Simulation summary

| crystal | case | functional | remark | result |
|---|---|---|---|---|
| a-InZnO (In:Zn = 1:5) | O atom (bonded to 1 In and 3 Zn; 3.04 Å from the defect) at interstitial H (charge -1; as a hydroxyl; nearest metals Zn at 2.4 Å, Zn at 2.4 Å, Zn at 2.5 Å, Zn at 2.6 Å and Zn at 2.6 Å) | r²SCAN | such values missed their lab check; a learned potential made the glass; it may ionize in a larger cell; metals trap two of the electrons, and in HSE06 such forms are almost never as stable as charge +1; includes a lasting rearrangement of the glass | quadrupole coupling C_Q of ¹⁷O 2.23 MHz; field-gradient asymmetry η 0.58 |
| non-crystalline In–Ga–Zn oxide with [In]:[Ga]:[Zn] = 2:3:1 | O atom (bonded to 1 In and 2 Ga; 2.88 Å from the defect) at an O vacancy holding one H (charge -1; as H on metal; the missing O was bonded to 1 In, 1 Ga and 1 Zn; nearest metals In at 1.8 Å, Zn at 2.1 Å, Ga at 2.3 Å, In at 3.2 Å and In at 3.3 Å) | HSE06 on r²SCAN geometries | such values missed their lab check; a learned potential made the glass; it may ionize in a larger cell; metals trap two of the electrons, and in HSE06 such forms are almost never as stable as charge +1; includes a lasting rearrangement of the glass | quadrupole coupling C_Q of ¹⁷O 3.88 MHz |